Simulation summary

[r²SCAN+rVV10] trigonal Rb3MgGe2Br9 (P-3m1): electric field gradient V_zz at Mg = 0.00 ×10²¹ V/m², electric field gradient V_zz at Ge = -0.021 ×10²¹ V/m², η of the EFG at Ge = 0.00, Ge quadrupolar coupling constant C_Q (absolute value) = 0.100 MHz, highest ν_NQR(Ge) = 0.017 MHz